First-principles data

ZrPtSn in F-43m
functional: the study of doping limits (r²SCAN+rVV10, against HSE06's band edges)
Fermi-level limit for hole doping, measured upward from the top of the valence band: -0.57 eV
n-type doping limit below the conduction band minimum: -0.51 eV

Ba5KSiAsO2 in Pmn21
functional: r²SCAN+rVV10
total magnetic moment per atom: 0.00 μB/atom

rubidium yttrium manganese telluride RbYMnTe3 in Cmcm
functional: r²SCAN+rVV10
volume: 34.3 Å³/atom

zirconium indium carbide Zr9In4C6 in P63/mmc
functional: r²SCAN
total magnetic moment per atom: 0.00 μB/atom

lithium calcium sulfide Li2CaS2 in P-3m1
functional: r²SCAN+rVV10
ΔHf: -1.90 eV/atom

HfNaOBr3 in Cmmm
functional: r²SCAN
calculated E_gap: 3.67 eV

nickel cadmium indium sulfide Ni3CdInS2 in R-3m
functional: r²SCANh
total magnetic moment per atom: 0.00 μB/atom

Al3MgLaC2N2 in C2/m
functional: r²SCAN
ΔHf: -0.82 eV/atom

Ag-Zn-Sn compound Ag14ZnSn in Amm2
functional: r²SCAN
volume: 17.5 Å³/atom

Rb2Ga2O7B2 in P21/c, neutral Ga-site vacancy
functional: r²SCAN
total magnetic moment change ΔM upon vacancy formation: 1 μB

δ3-molybdenum mononitride
functional: r²SCAN
volumetric mass density: 9.09 g/cc
energy relative to competing phases: 32 meV/atom
E_coh: 5.71 eV/atom
density of states at the Fermi level: 0.35 per eV per atom
observed: MoN (phase not stated): density 9180 kg/m³

barium cadmium hafnium oxide Ba2CdHfO5 in Pmm2
functional: r²SCAN
ΔHf: -2.88 eV/atom

tantalum(IV) telluride in R-3c
functional: optB86b-vdW
volumetric mass density: 8.58 g/cc
energy relative to competing phases: 57 meV/atom
density of states at the Fermi level: 0.59 per eV per atom
observed: TaTe2 (monoclinic, C2/m): density 9.4 g/cm³ (298 K)

ThMg8Si7F48 in R-3
functional: r²SCAN
total magnetic moment per atom: 0.00 μB/atom

La6N2H4As5 in C2/m
functional: r²SCAN+D4
calculated E_gap: 0.00 eV

orthorhombic caesium lead chloride in Pnma
functional: HSE
calculated Eg^dir: 3.13 eV
calculated energy gap including spin-orbit interaction: 1.96 eV

Hf-Mo-Ga compound HfMoGa6 in Cmmm
functional: r²SCAN
volumetric mass density: 9.14 g/cc
energy relative to competing phases: 50 meV/atom
E_coh: 3.88 eV/atom
density of states at the Fermi level: 0.25 per eV per atom

Th3La2CN4 in R-3m
functional: r²SCAN
volumetric mass density: 9.48 g/cc
energy relative to competing phases: 3 meV/atom
E_coh: 6.68 eV/atom
density of states at the Fermi level: 0.27 per eV per atom

(103)-oriented tungsten hemiboride surface in I4/mcm
functional: r²SCAN
WF: 4.67 eV

(310)-oriented Zn3La3As3N2 surface in Pmmn
functional: r²SCAN+rVV10
surface energy: 0.89 J m⁻²

yttrium copper magnesium sulfide YCuMg3S5 in Pnnm
functional: r²SCAN
volumetric mass density: 3.51 g/cc
energy relative to competing phases: 41 meV/atom
E_coh: 4.40 eV/atom

CdSb2O6 in P312
functional: the study of doping limits (r²SCAN, against HSE06's band edges)
n-type doping limit below the conduction band minimum: -1.17 eV
Fermi-level limit for hole doping, measured upward from the top of the valence band: 1.90 eV

NiPdBe in P4/nmm
functional: r²SCAN+rVV10
modulus of rigidity (G): 83 GPa
Young's modulus E: 218 GPa

Na14Li in P42/mnm, (100) surface
functional: r²SCAN
surface energy: 0.25 J m⁻²

Y-Ta-Pd compound Y3TaPd12 in P4/mmm, He interstitial
functional: r²SCAN
remark: in a cell of 32 atoms
binding energy of a single interstitial He atom: -3.21 eV
relaxation volume of one He interstitial: 7.3 Å³

Sc2Ge2O7 in Fd-3m, gap: HSE06, wavelength: 589, thickness: 500
functional: r²SCAN
calculated Kane energy at the minimum direct band gap: 0.14 eV

B2 TiRu in Pm-3m, (221) surface
functional: r²SCAN
WF: 3.94 eV

TiV4O12 in R-3
functional: r²SCAN+U
volumetric mass density: 2.80 g/cc
energy relative to competing phases: 25 meV/atom

cesium gold hydride Cs2AuH2 in I4/mmm
functional: r²SCAN+rVV10
total magnetic moment per atom: 0.00 μB/atom

strontium magnesium silver arsenide Sr2Mg3AgAs4 in P3m1
functional: r²SCAN
volumetric mass density: 4.40 g/cc
energy relative to competing phases: 48 meV/atom
E_coh: 3.27 eV/atom
density of states at the Fermi level: 0.27 per eV per atom

ytterbium in Fm-3m
functional: r²SCAN
volumetric mass density: 8.44 g/cc
energy relative to competing phases: 34 meV/atom
density of states at the Fermi level: 0.90 per eV per atom
observed: Yb (fcc, Fm-3m): density 7 g/cm³

Bi3CaBa6KTe3 in R3
functional: r²SCAN+rVV10
volume: 41.0 Å³/atom